CHCCHCCCHCO(ads) on Ru(10-11) / r²SCAN+rVV10//rev-vdW-DF2 (remark: the same calculation in rev-vdW-DF2 missed its lab check) / E_f [CH4(g)/H2O(g)/H2(g) reference]: 6.87 eV